compound  case  method  remark  triplet energy relative to the singlet [eV]
a free-standing (101) film of 8 cation layers cut from polar orthorhombic (Pca21) HfO2  polar axis c, with 1 × (O added as a peroxide) on each face per 36 Å² cell  r2SCAN+rVV10  not checked against measurements; only metastable; rough  3.5